Within PBE, Ag(100)|NiO|ZnO at −0.5% strain is found to have a WF of 3.99 eV, an ordering energy of 144 meV, a film force per width F/w of 0.285 N/m and a work of separation W_sep of 0.844 J/m². The (100) surface of MgNi3C in Pm-3m was studied in r²SCAN, where its E_surf equals 1.73 J/m². Ba3CaTb8Pd4O20 in Fdd2, orthorhombic was studied in r²SCAN, where its volume per atom equals 13.9 Å³ per atom. Within r2SCAN+rVV10, CsLa3Sb2Te2 in P63/mmc, hexagonal is found to have a volume per atom of 38.7 Å³ per atom. Within r2SCAN+rVV10, Rb6Sr3P4S16 in I-4, tetragonal (spin-unpolarized) is found to have a D_calc of 2.89 g/cm3 and an E_coh of 3.83 eV/atom. LaPoF in P63/mmc, hexagonal was studied in r2SCAN+rVV10, where its total magnetic moment per atom equals 0.00 Bohr magnetons per atom. ZrAgAu in I4mm, tetragonal was studied in r²SCAN, where its volume per atom equals 18.8 Å³ per atom. The neutral point defect Vac_Ti in TiPt3 in I4/mmm, tetragonal (Ti-rich regime) was studied in r²SCAN, where its energy of formation equals 4.87 eV. Within r²SCAN, bismuth triborate in R-3, rhombohedral is found to have a total magnetic moment per atom of 0.00 Bohr magnetons per atom. Tl2AgPS4 in C222, orthorhombic was studied in rev-vdW-DF2, where its total magnetic moment per atom equals 0.00 Bohr magnetons per atom. Si(001) + 2 P + 1 Si + 1 H (structure 140095) was studied in PBEsol, where its E − E_start equals 0.20 eV. HfO2: monoclinic HfO2 with 1 Ti added, and 1 Hf and 1 O removed, structure aee370 was studied in r²SCAN, where its E − E_start equals -0.14 eV.